First-principles data

| compound | symmetry | system | lab value | method | calculated minimum direct band gap [eV] |
|---|---|---|---|---|---|
| InAlN2 | Pna21 | (010) surface, 16.6 Å film | Al0.5In0.5N (alloy, wurtzite, P63mc): optical gap 2.56 eV (film, sputtered on sapphire, degenerate n-type 10^20-10^21 cm-3, Burstein-Moss shifted) | DFT-PBEsol | 1.357 |
| K₄BeP₂ | #166 | (112̄0) slab, film thickness 11.0 Å | - | DFT-HSE06 | 1.172 |
| Cu2InAlS4 | I-42m | (100) surface, 5.4 Å film | - | DFT-HSE06 | 2.309 |
| YAgSSe | #4 | (001) slab, film thickness 13.0 Å | - | N12-SX | 2.502 |